| Compound | Space group | System | Functional | Remark | Result |
|---|---|---|---|---|---|
| Ga3Al4PAs6 | #8 | Ge dopant on a Ga site (GeGa) (next to 2 As and 2 P), on 1 of 6 sublattice sites | MACE-MPA-0 (machine-learned potential) | - | substitutional energy 1.0 eV |
| ordered Cd0.75Zn0.25Se0.5Te0.5 | #25 | In dopant on a Cd site (InCd) (site 1 of 3), on 1 of 12 sublattice sites | PET-OMat-S (machine-learned potential) | - | substitutional energy 0.5 eV |
| ScInGaAlO6 | #146 | - | PBEsol | - | harmonic mean of the directional hole effective masses 1.022 m_0; Hill-averaged shear modulus G_H 81.53 GPa; VRH-averaged elastic modulus E 205.7 GPa; largest normal-mode wavenumber at the simulation cell's Brillouin-zone center 681.0 cm^-1; excess enthalpy over a mechanical mixture of R-3 In2GaAlO6 and R-3 Sc2GaAlO6 6.946 meV/atom; Poisson's ratio (Voigt–Reuss–Hill average) 0.262 |
| Ti5NbAl2C4 | #156 | neutral Al-on-Ti antisite (AlTi) (site 3 of 5), calculated in a cell of 48 atoms | r²SCAN+D3(BJ) | - | N(E) within ~0.4 eV of E_F 0.289 states/eV per atom |
| Pd4SiP | #70 | Pb dopant on a Si site (PbSi), on 1 of 4 sublattice sites | BEEF-vdW | - | substitutional energy 1.6 eV |
| GeSSe | - | As dopant on a Se site (AsSe) in a sheet, 12.5% As doping | LDA | doubtful | work function Φ 4.4 eV |
| TiCoSi | #189 | Cd dopant on a Ti site (CdTi), on 1 of 9 sublattice sites | PBEsol | doubtful: the average over energy may be far from the value at the Fermi level itself, and can even change the other way | N(E) within ~0.4 eV of E_F 0.722 states/eV per atom |
| WNbS4 | P-6m2 | - | GFN1-xTB (tight binding) | - | N(E) within ~0.4 eV of E_F 0.500 states/eV per atom |
| BaAu4Bi | #216 | - | r²SCAN | - | a-axis lattice constant 8.214 Å |
| NpOS | #129 | - | BEEF-vdW | doubtful | N(E) within ~0.4 eV of E_F 1.443 states/eV per atom; spin polarization ratio near the Fermi energy 99.37 % |
| Fe6Co5Ni | - | thin (10-10)-oriented layer, roughly 10 Å in thickness, a {211} face of the cubic parent, outermost iron substituted with ruthenium | HSE06 | doubtful: the cells may differ in a second way, such as a distortion that only some of them made, so their differences needn't come from the stated change | work function Φ 4.1 eV |
| CaCu2O3 | Pmmn | Zn substituting for Ca, 1 in 8 | HSE03 | doubtful: the cells may differ in a second way, such as a distortion that only some of them made, so their differences needn't come from the stated change | N(E) within ~0.4 eV of E_F 0.148 states/eV per atom |